Q: What does r²SCAN give for Ag4Au3In2 (C2/m)?
A: The volume is 18.2 A^3/atom.

Task: estimate the r2SCAN+rVV10 result for Na3Tb2DyTe6 (C2/m).
Answer: volume 31.1 A^3/atom